Computed values

| compound | system | functional | 4th shortest Cu···O contact distance among O atoms adjacent to Cu or to its initial position [Å] | stretching constant k(Cu–O) for the 4th nearest O among atoms neighboring Cu or its starting site [eV/Å²] | 5th shortest Cu···O contact distance among O atoms adjacent to Cu or to its initial position [Å] | stretching constant k(Cu–O) for the 5th nearest O among atoms neighboring Cu or its starting site [eV/Å²] | 6th shortest Cu···O contact distance among O atoms adjacent to Cu or to its initial position [Å] | stretching constant k(Cu–O) for the 6th nearest O among atoms neighboring Cu or its starting site [eV/Å²] |
|---|---|---|---|---|---|---|---|---|
| monoclinic hafnium(IV) oxide | Cu dopant on a Hf site (Cu_Hf), q = -2, S = 1/2, Cu displaced from the lattice site | HSE | 2.10 | 1.0 | 2.73 | -1.0 | 2.80 | -1.1 |